DFT results

rigid-ion Morse (force field) run on 2H-CuAlO2, +1.6% biaxial strain in the (10-10) plane finished: lowest q = 0 optical phonon frequency ν_opt (minus sign if imaginary) = -44.24 1/cm
MACE-MPA-0 (machine-learned potential) run on In3GaAs3Sb [R3m, #160] finished: ΔEf = -0.23 eV per atom
DFT-PBEsol run on wurtzite-derived Mg2PN3 finished: lowest q = 0 optical phonon frequency ν_opt (minus sign if imaginary) = 231.6 1/cm, κl,avg (300 K) = 26.12 W/m-K, average κL at 300 K (isotopically pure) = 26.78 W/m-K
DFT-r2SCAN run on Cu2Zn4GeSi [P-6m2, #187] finished: ρ = 6.920 g/cc, average nearest-neighbor distance ⟨dNN⟩ = 2.487 Å, unit cell dimension a = 4.105 Å, length of lattice vector c = 8.046 Å, average Cu-site bond length (11 nearest neighbors) = 2.627 Å
DFT-HSE06 run on CsRbAuCl [F-43m, #216] finished: ΔEf = -1.09 eV per atom
PET-MAD-S 1.6 (machine-learned potential) run on Ge4RuP4 [P1, #1], +3% biaxial strain in the (001) plane finished: average volume per atom = 19.0 Å³ per atom
r²SCAN+rVV10 run on Au3Ag2 [C2/m, #12] finished: average volume per atom = 17.1 Å³ per atom
rVV10 run on CaAgSeBr [R-3m] (remark: without LO-TO splitting) finished: highest Γ-point phonon frequency = 228 1/cm
HSE12 run on VTe2 [P63mc, #186] finished: theoretical Eg = 0.00 eV
DFT-r2SCAN run on Mn2Ni3Cu [P4/mmm, #123] finished: bulk elastic modulus = 159 GPa
DFT-HSE06 run on Hf2Cr3Mn [R-3m, #166], +1.2% uniaxial strain along [11-20] finished: theoretical Eg = 0.00 eV
BEEF-vdW run on MgPb3S3Se [R3m, #160] finished: ΔEf = -0.78 eV per atom